First-principles data

[r2SCAN] amorphous mixed oxide of indium, gallium and zinc in the atomic proportions 4:1:1, In atom (bonded to 5 O; 2.89 Å from the defect) at an O vacancy holding two H (charge 0; as two H on metals; the missing O was bonded to 3 In; nearest metals In at 2.1 Å, In at 2.2 Å, In at 2.2 Å, In at 3.0 Å and In at 3.4 Å) (remark: not checked against measurements; a learned potential made the glass; with the core hole its sign may differ): initial-state In 1s binding-energy shift (relative to its element's mean in the defect-free film) = 0.36 eV, initial-state In 1s binding-energy shift (relative to the same atom without the defect) = -0.09 eV
[r2SCAN] amorphous In-Zn oxide (In:Zn = 2:1), In atom (bonded to 6 O; 3.80 Å from the defect) at interstitial H (charge -1; as H on metal; nearest metals In at 1.8 Å, In at 1.9 Å, Zn at 2.6 Å, In at 3.2 Å and Zn at 3.5 Å) (remark: not checked against measurements; a learned potential made the glass; usually not the lowest form at this charge; without the cell's charged background, about 0.2 eV higher per unit of positive charge; with the core hole its sign may differ): initial-state In 1s binding-energy shift (relative to its element's mean in the defect-free film) = -0.05 eV, initial-state In 1s binding-energy shift (relative to the same atom without the defect) = 0.12 eV